We ran transition-state theory on ωB97M-V//r²SCAN+rVV10 on the reaction [C8H17O3P]* + HfCl4 → Cl* + [C8H17O3P]HfCl3* at a full inhibitor layer of octylphosphonic acid (bound by OctPO3H2 + OH* → PC8H17O3* + H* + H2O; 5.0 per nm²) on amorphous HfO2 with 6.7 OH/nm² (1.19 nm² surface unit cell, gas-phase pressure of 10 Pa) (remark: not checked against measurements; one patch of a glass that a learned potential made; the product can fall back, so it assumes a further step that takes 1 s; the reference layer relaxed to a lower form; the top may be a constrained point on the way into the layer; with estimated vibrations) and found that its base-10 logarithm of the per-site net rate in s⁻¹ at 150 °C, assuming no competing reactions is -15.4, its base-10 logarithm of the per-site net rate in s⁻¹ at 250 °C, assuming no competing reactions is -15.2 and its base-10 logarithm of the per-site net rate in s⁻¹ at 350 °C, assuming no competing reactions is -15.0.

We ran optB88-vdW//r²SCAN+rVV10 on the reaction O-[C3H9Si]* + NiCp2 → O-Ni(C5H5)* + [C3H9Si]C5H5 (NiCp2 = bis(cyclopentadienyl)nickel) at a full inhibitor layer of (dimethylamino)trimethylsilane (bound by SiMe3(NMe2) + H* → SiC3H9* + C2H7N; 0.7 per nm²) on methylated a-SiO2 (SiOCH model) with 2.8 Si-CH3 and 1.4 OH per nm² (in-plane cell area 1.45 nm²) (remark: not checked against measurements; one patch of a glass that a learned potential made; the slab may have a lower form) and found that its adsorbed-product state energy with respect to the isolated reactants is 0.65 eV.

We ran transition-state theory on optB88-vdW//r²SCAN+rVV10 on the reaction Ru(cymene)(chd) → Ru(cymene)* + chd* (Ru(cymene)(chd) = (1,3-cyclohexadiene)(p-cymene)ruthenium) at a full inhibitor layer of aniline (bound by aniline → C6H6N* + ½ H2; 4.5 per nm²) on clean TiN (100) facet (1.78 nm² surface unit cell, gas-phase pressure of 10 Pa) (remark: not checked against measurements; a surface atom is drawn up, over an unknown barrier; from a constrained structure, not a true saddle; with estimated vibrations) and found that its log10[k(250 °C)/s⁻¹] for the adsorbed precursor state reacting is -45.0.

When the reaction Ru(EtCp)(dmpd) → C14H19Ru* + H* (by C-H scission; Ru(EtCp)(dmpd) = (2,4-dimethylpentadienyl)(ethylcyclopentadienyl)ruthenium) at a full inhibitor layer of butanethiol (bound by BuSH → C4H9S* + ½ H2; 6.1 per nm²), less one molecule per cell, on bare Cu(111) surface (1.48 nm² surface unit cell, gas-phase pressure of 10 Pa) is calculated with transition-state theory on optB88-vdW//r²SCAN+rVV10 (remark: not checked against measurements; an unconfirmed saddle; with estimated vibrations), the Arrhenius activation energy of the reaction from the adsorbed state at 250 °C is 3.03 eV, the log10[k(250 °C)/s⁻¹] for the adsorbed precursor state reacting is -15.1 and the log10 of the reaction probability at 250 °C is -27.0.